DFT results

Q: What does DFT-PBEsol give for the Al(In) defect in B2 InPd (substitution level 1/16)?
A: The substitutional energy is -0.54 eV.

Q: What does DFT (r2SCAN) give for the Zn(Cu) defect in CuSbTe [Pnma] (substitution level 1/8)?
A: The substitutional energy is 0.02 eV.

Q: What does DFT (r2SCAN) give for the Bi(Te) defect (4-fold site) in SnTl2Te5 [Fmmm] (substitution level 1/20) (remark: doubtful)?
A: The substitutional energy is 0.07 eV.

Q: What does DFT (r2SCAN) give for Mn substituting for Ti in TiTa6W [Pm-3] (1 in 4)?
A: The substitutional energy is -0.09 eV.

Task: estimate the DFT-PBEsol result for the Tl(In) defect (9-fold site) in In5NiLa3 [P31m] (substitution level 1/15).
Answer: substitutional energy 0.17 eV

Q: What does DFT-PBEsol give for the Cu(Hf) defect in tetragonal strontium hafnate (substitution level 1/6) (remark: doubtful)?
A: The substitutional energy is 10.78 eV.

Q: What does r2SCAN+rVV10 give for Se substituting for O in Rb2IrO2F4 [C2/m] (1 in 8) (remark: doubtful: it includes the strain energy of another functional's geometry)?
A: The substitutional energy is 2.59 eV.

Task: estimate the r2SCAN+rVV10 result for the W(Mo) defect in GaCoMo [F-43m] (substitution level 1/8).
Answer: substitutional energy 0.23 eV

Q: What does DFT (r2SCAN) give for Sc substituting for Y in YVO4 [I41/amd] (1 in 6)?
A: The substitutional energy is 1.23 eV.

Q: What does r2SCAN+SOC give for the Nb(Al) defect (site 1 of 2) in D022 tantalum trialuminide (substitution level 1/27) (remark: doubtful: it includes the strain energy of another functional's geometry)?
A: The substitutional energy is 1.03 eV.

Task: estimate the DFT-PBEsol result for the P(O) defect (site 3 of 3) in La4Ba3O9 [R3] (substitution level 1/18).
Answer: substitutional energy 5.19 eV

Task: estimate the DFT-PBEsol result for the Mg(Sc) defect (next to 9 Ag and 1 Au) in Ag3AuSc2 [P4mm] (substitution level 1/8).
Answer: substitutional energy 0.72 eV

Q: What does hybrid DFT (HSE06) give for the Te(I) defect in AgBa2O6I [R-3] (substitution level 1/4) (remark: doubtful: it includes the strain energy of another functional's geometry)?
A: The substitutional energy is -1.29 eV.

Q: What does DFT (r2SCAN) give for In substituting for Si in Cu2SiS3 [Cmc21] (1 in 6)?
A: The substitutional energy is 0.45 eV.

Task: estimate the MACE-MPA-0 (machine-learned potential) result for the Rh(Si) defect in tetragonal diplatinum silicide (substitution level 1/8) (remark: doubtful).
Answer: substitutional energy 3.70 eV

Q: What does PET-OMAD-S (machine-learned potential) give for the Ca(Sr) defect in ordered Sr2Sb0.5As0.5 [P4/mmm] (substitution level 1/16)?
A: The substitutional energy is 0.02 eV.

Q: What does LAK give for the Sn(Ge) defect in AgMg2BaGe [I4mm] (substitution level 1/5) (remark: doubtful: it includes the strain energy of another functional's geometry)?
A: The substitutional energy is 0.14 eV.

Q: What does r2SCAN+D3(BJ) give for the Ca(Sc) defect in RuSc2LiO6 [P21/c] (substitution level 1/8) (remark: not the ground state; doubtful: it includes the strain energy of another functional's geometry)?
A: The substitutional energy is 3.03 eV.

Task: estimate the r2SCAN+rVV10 result for the Mn(Rh) defect (site 1 of 2) in Co13Rh3 [P-6m2] (substitution level 1/9) (remark: doubtful: it includes the strain energy of another functional's geometry).
Answer: substitutional energy -0.06 eV

Task: estimate the r2SCAN+D4 result for Ga substituting for Zn (site 2 of 3) in Sr2Zn4InAl3 [C222] (1 in 12).
Answer: substitutional energy -0.40 eV

Q: What does DFT (r2SCAN) give for the Ca(Mg) defect (next to 10 Mg and 2 Ni) in NiMg5 [P-62m] (substitution level 1/30)?
A: The substitutional energy is 0.60 eV.

Task: estimate the DFT (r2SCAN) result for Ti substituting for Ca in Ca2IrPt3Si4 [C222] (1 in 6).
Answer: substitutional energy 1.60 eV

Q: What does DFT (LDA) give for the Si(Ga) defect in GaV2C [P63/mmc] (substitution level 1/8) (remark: doubtful: it includes the strain energy of another functional's geometry)?
A: The substitutional energy is -0.17 eV.

Q: What does N12 give for the Hf(Bi) defect in BiSn2LiSe4 [P2/m] (substitution level 1/4)?
A: The substitutional energy is -1.62 eV.